When Co4TaZr3 (space group Pmmm, No. 47) is calculated with SCAN (remark: doubtful: it includes the strain energy of another functional's geometry), the ΔH_f is -0.34 eV atom⁻¹.
We ran DFT (r2SCAN) on HfS6Ti2 (space group C2/m, No. 12) and found that its ΔH_f is -1.36 eV atom⁻¹.
When Co5In2Ni (space group R3m) is calculated with DFT-PBEsol, the ΔH_f is 0.38 eV atom⁻¹.
We ran DFT (LDA) on Ge2SnS3 (space group P-3m1) and found that its ΔH_f is -0.48 eV atom⁻¹.
We ran DFT (r2SCAN) on Mg2Cd2S2TeSe (space group P4/mmm) and found that its ΔH_f is -0.94 eV atom⁻¹.
We ran DFT-PBEsol on LiBiO3 (space group R3c) and found that its ΔH_f is -1.31 eV atom⁻¹.
We ran SevenNet-l3i5 (machine-learned potential) on Al2O6SrZr (space group R32, No. 155) and found that its ΔH_f is -2.97 eV atom⁻¹.
When Mg4Pb2SSe5 (space group P3m1, No. 156) is calculated with DFT-PBEsol, the ΔH_f is -0.91 eV atom⁻¹.
When C12H14N2O2Te4 (space group P21/c, No. 14) is calculated with SCAN (remark: doubtful: it includes the strain energy of another functional's geometry), the ΔH_f is -0.08 eV atom⁻¹.
We ran DFT-PBEsol on CaO12V7 (space group Im-3, No. 204) and found that its ΔH_f is -2.34 eV atom⁻¹.
We ran SevenNet-0 (machine-learned potential) on Fe5GaSn2 (space group P4/mmm, No. 123) and found that its ΔH_f is 0.06 eV atom⁻¹.
When Hg4SeTe4Zn (space group R3m, No. 160) is calculated with AM05 (remark: doubtful: it includes the strain energy of another functional's geometry), the ΔH_f is -0.23 eV atom⁻¹.